Simulation summary

r²SCAN predicts that HgZnCd2Se2Te2 in Cm (remark: doubtful: it includes the strain energy of another functional's geometry) has a ΔE_mix vs. R3m CdZnSeTe and R3m CdHgSeTe of -2.254 meV/atom.
LDA predicts that AlMo2W in Fm-3m has a density of states N(E) averaged over approximately EF ± 0.4 eV of 0.863 states/eV per atom.
HSE predicts that a thin (100)-oriented layer of NiAgO2 (thickness ≈ 10 Å, indices referred to the ordered cell) (remark: doubtful) has a calculated energy band gap of 1.10 eV.
r²SCAN predicts that Ga6Ni2RuCo3 in I4mm has a density of states N(E) averaged over approximately EF ± 0.4 eV of 0.373 states/eV per atom, a spin polarization ratio near the Fermi energy of 13.72 % and a maximum site-projected spin moment of 0.687 μ_B.
LDA predicts that a free-standing 2D crystal of ordered Cd0.5Hg0.5Te in P21/c (3 ML) has a calculated energy band gap of 0.86 eV.
GGA-PBEsol predicts that the (110) face of Pd4HfMg3 in P4/mmm (6.9 Å thick) has a work function Φ of 4.16 eV.
PET-OMAD-S (machine-learned potential) gives Ag3PSe4 in I-42m a formation enthalpy of -0.06 eV per atom.
GGA-PBEsol gives Ga2Pt2Ba in P4/nmm a density of states N(E) averaged over approximately EF ± 0.2 eV of 0.567 states/eV per atom.
PET-OMat-S (machine-learned potential) gives IrLaAs2 in R-3m a Hill-averaged shear modulus GH of 49.82 GPa, a Young's modulus E in the Hill approximation of 130.6 GPa, an elastic stiffness c11 of 215.0 GPa, an elastic stiffness c12 of 89.33 GPa, an elastic stiffness c13 of 84.82 GPa and an elastic stiffness c33 of 125.8 GPa.
TPSSh predicts that Ga3InTeSe3 in P1 has a calculated widest gap in the density of states around EF of 1.250 eV and a calculated ε(lowest unoccupied) − ε(highest occupied) of 1.250 eV.
r2SCAN+SOC predicts that the (100) face of In5Pt in P21/m (4.2 Å thick) (remark: doubtful: it includes the strain energy of another functional's geometry) has a surface energy per unit area of 0.63 J/m².
r2SCAN+D3(BJ) gives a neutral palladium interstitial in Bi2Pd2Sr in P-1 (30-atom host supercell) a density of states N(E) averaged over approximately EF ± 0.4 eV of 0.431 states/eV per atom.
r²SCAN predicts that PdY in P21/m has a density of states N(E) averaged over approximately EF ± 0.4 eV of 0.631 states/eV per atom.
PET-MAD-S 1.6 (machine-learned potential) predicts that W4V5Ta in P4/mmm has a bulk modulus of 196 GPa.
GGA-PBEsol predicts that Mo substituting for Ga in chalcopyrite CuGaSe2 in I-42d (25% Mo) has a total spin magnetic moment of the cell of 0.917 μ_B and a maximum site-projected spin moment of 0.658 μ_B.
GGA-PBEsol gives the (100) face of Sr3NaSb2H in Immm (11.8 Å thick) a work function Φ of 3.29 eV.
GGA-PBEsol gives AlCoRuZr in Imm2 a density of states N(E) averaged over approximately EF ± 0.4 eV of 0.293 states/eV per atom, a Hill-averaged shear modulus GH of 98.11 GPa, a Young's modulus E in the Hill approximation of 252.2 GPa, a Poisson's ratio from the Hill-averaged bulk and shear moduli of 0.285, a longitudinal acoustic velocity (polycrystalline average) of 6.355 km s⁻¹ and a vt (polycrystal) of 3.484 km s⁻¹.
TPSS gives a free-standing 2D crystal of ScSCl in Pmmn (3 ML) an electron affinity of 4.59 eV.
HSE12 gives the (10-10) face of GaHf2N in P63/mmc (5.5 Å thick) a density of states N(E) averaged over approximately EF ± 0.2 eV of 0.184 states/eV per atom.
GGA-PBEsol predicts that the (100) face of CuNi3 in Imm2 (6.1 Å thick) has a density of states N(E) averaged over approximately EF ± 0.2 eV of 1.613 states/eV per atom, a spin polarization ratio near the Fermi energy of -71.61 % and a maximum site-projected spin moment of 0.691 μ_B.
HSEsol predicts that Ti2Co2Cu in P4/mbm has a mean atomic volume of 12.6 Å^3/atom.
r2SCAN+D3(BJ) predicts that a neutral arsenic antisite on the phosphorus site in Ga4PAs2Sb in Amm2 (32-atom cell, chemical potentials of the pure elements) has a defect formation energy of 0.00 eV.
rVV10 gives ZrSe2Br2 in P-1 an orientationally averaged effective hole mass (harmonic average) of 1.277 m₀, a Hill-averaged shear modulus GH of 13.72 GPa, a Young's modulus E in the Hill approximation of 34.90 GPa and a Poisson's ratio from the Hill-averaged bulk and shear moduli of 0.272.
r2SCAN+rVV10 predicts that Cu4Ni in I4/m has a density of states N(E) averaged over approximately EF ± 0.2 eV of 0.404 states/eV per atom.